Computed values

* In2GaSe3 (space group C2/m): HSE06+D3(BJ) calculated largest energy gap near the Fermi level 1.723 eV, calculated E_LUMO − E_HOMO 1.723 eV
* fergusonite yttrium niobate (space group C2/c): MS2 (remark: doubtful: it includes the strain energy of another functional's geometry) formation energy from the elements -3.39 eV atom⁻¹
* YMoN3 (space group Ama2), (010) surface, slab thickness = 14.4 Å: GGA-PBEsol E_vac − E_VBM 4.76 eV
* corundum-type gallium(III) oxide, (11-20) surface, slab thickness = 7.5 Å: HSE06 calculated band gap 3.35 eV [expt.: bulk Ga2O3 (α, corundum, R-3c): band gap 5.1 eV]